Task: estimate the r²SCAN+rVV10 result for the reaction HfCp(NMe2)3 → Hf(C5H5)(NMe2)2* + NMe2* (HfCp(NMe2)3 = (cyclopentadienyl)tris(dimethylamido)hafnium) at a full inhibitor layer of benzaldehyde (bound by benzaldehyde → C7H5O* + ½ H2; 2.5 per nm²), less one molecule per cell, on clean Ru(0001) (1.57 nm² cell).
Answer: reacting Hf-N distance at the transition state 3.14 Å and reacting N-Ru distance at the transition state 2.16 Å

Q: What does r²SCAN+rVV10 give for the reaction [C4H10N]* + HfCl4 → Cl* + [C4H10N]HfCl3 at a full inhibitor layer of butylamine (bound by BuNH2 + OH* → C4H10N* + H2O; 4.2 per nm²) on a-HfO2 (6.7 OH/nm²) (1.19 nm² cell) (remark: one patch of a glass that a learned potential made)?
A: The shorter of the two reacting Hf-N distances at the TS is 2.43 Å, the reacting Hf-N distance at the transition state (longer of two) is 2.91 Å, the shorter of the two reacting Cl-Hf distances at the TS is 2.46 Å and the reacting Cl-Hf distance at the transition state (longer of two) is 3.00 Å.

Task: estimate the r²SCAN+rVV10 result for the reaction Hf(NMe2)4 → Hf(NMe2)3* + NMe2* (Hf(NMe2)4 = tetrakis(dimethylamido)hafnium) at a full inhibitor layer of butanal (bound by butanal → C4H7O* + ½ H2; 4.0 per nm²), less one molecule per cell, on clean W(110) (1.48 nm² cell).
Answer: reacting Hf-N distance at the transition state 3.06 Å and reacting N-W distance at the transition state 2.12 Å

Q: What does r²SCAN+rVV10 give for the reaction Hf(NMe2)4 → Hf(NMe2)3* + NMe2* (Hf(NMe2)4 = tetrakis(dimethylamido)hafnium) at a full inhibitor layer of methanethiol (bound by MeSH → CH3S* + ½ H2; 6.1 per nm²), less one molecule per cell, on clean Cu(111) (1.48 nm² cell) (remark: the inhibitors move aside, over an unknown barrier)?
A: The reacting Hf-N distance at the transition state is 3.03 Å and the reacting N-Cu distance at the transition state is 2.25 Å.